{"compound": "In5N2AsSb2", "space_group": "Cm, #8", "system": "(0 1 0)-oriented surface, 8.0 Å film", "method": "N12", "electron affinity [eV]": 4.00}
{"compound": "In4AlN5", "space_group": "I-4m2", "system": "(100) surface, 5.1 Å film", "method": "HSE12", "remark": "doubtful: the cells may differ in a second way, such as a distortion that only some of them made, so their differences needn't come from the stated change", "electron affinity [eV]": 4.20}
{"compound": "RbTlAu2I4", "space_group": "I222, #23", "system": "(0 1 0)-oriented surface, 12.8 Å film", "method": "SCAN+rVV10", "electron affinity [eV]": 3.20}
{"compound": "ZrPtSe2Te2", "space_group": "Cm", "system": "sheet, 2 layers", "method": "HSEsol", "remark": "doubtful", "electron affinity [eV]": 4.87}
{"compound": "SnSi6C", "space_group": "Cm, #8", "system": "(0 1 0)-oriented surface, 3.6 Å film", "method": "DFT-r2SCAN", "electron affinity [eV]": 4.29}
{"compound": "RbKMgH4", "space_group": "I4mm", "system": "(100) surface, 4.1 Å film", "method": "sX-LDA", "electron affinity [eV]": 0.87}
{"compound": "foordite (tin niobate)", "system": "(0 0 1)-oriented surface, 11.1 Å film", "method": "r²SCAN+D3(BJ)", "electron affinity [eV]": 4.28}
{"compound": "ScPoBr", "space_group": "Pmmn, #59", "system": "sheet, 1 layer", "method": "r²SCAN+D3(BJ)", "electron affinity [eV]": 4.41}
{"compound": "BaZrN2", "system": "(100) film, about 10 Å thick, with Pb for the outermost Ba", "method": "sX-LDA", "electron affinity [eV]": 2.74}
{"compound": "La2CoMnO6", "space_group": "P21/c", "system": "(010) surface, 5.4 Å film", "method": "DFT-HSE06", "electron affinity [eV]": 4.36}
{"compound": "Cd4S3Se", "space_group": "Pmn21, #31", "system": "(0 1 0)-oriented surface, 14.4 Å film", "method": "DFT-r2SCAN", "electron affinity [eV]": 4.43}
{"compound": "Ca2BiF", "space_group": "P21/c", "system": "(100) surface, 8.8 Å film", "method": "DFT-HSE06", "electron affinity [eV]": 2.11}
{"compound": "MgCd2Zn2S5", "space_group": "Imm2, #44", "system": "(1 0 0)-oriented surface, 7.9 Å film", "method": "DFT-PBEsol", "electron affinity [eV]": 3.98}
{"compound": "LiLa2TaO6", "space_group": "R-3, #148", "system": "(11-20)-oriented surface, 8.5 Å film", "method": "DFT-r2SCAN", "remark": "doubtful: the cells may differ in a second way, such as a distortion that only some of them made, so their differences needn't come from the stated change", "electron affinity [eV]": 2.36}
{"compound": "K6O2Se", "space_group": "P-31m", "system": "(11-20) surface, 13.8 Å film", "method": "DFT-PBEsol", "electron affinity [eV]": 1.23}
{"compound": "Na2TlPO4", "space_group": "I-42m, #121", "system": "(1 0 0)-oriented surface, 14.1 Å film", "method": "DFT-r2SCAN", "electron affinity [eV]": 3.17}
{"compound": "K2CaBr4", "system": "(100) film, about 12 Å thick (on the ordered crystal's own axes), with I for the outermost Br", "method": "DFT-PBEsol", "electron affinity [eV]": 1.94}
{"compound": "PbCdOCl2", "space_group": "P21/c, #14", "system": "(0 0 1)-oriented surface, 8.9 Å film", "method": "DFT-r2SCAN", "electron affinity [eV]": 3.96}
{"compound": "elpasolite K2NaCrF6", "system": "(1 1 0)-oriented surface, 11.7 Å film", "method": "DFT-PBEsol", "electron affinity [eV]": 2.63}
{"compound": "Cd4SnS3Te2", "space_group": "R3m, #160", "system": "(11-20)-oriented surface, 8.3 Å film", "method": "DFT-r2SCAN", "electron affinity [eV]": 3.74}
{"compound": "BaAu2Si", "space_group": "I41/amd", "system": "(110) surface, 3.8 Å film", "method": "MS-B86bl", "electron affinity [eV]": 3.06}
{"compound": "Ba2SrS3", "space_group": "Immm, #71", "system": "(1 0 0)-oriented surface, 11.0 Å film", "method": "HSEsol+SOC", "electron affinity [eV]": 1.75}
{"compound": "Mo5Se9Te", "space_group": "Cm, #8", "system": "sheet, 2 layers", "method": "rev-vdW-DF2", "remark": "doubtful", "electron affinity [eV]": 4.38}
{"compound": "Sn2NiF6", "space_group": "P-3", "system": "sheet, 2 layers", "method": "LDA+U", "electron affinity [eV]": 3.91}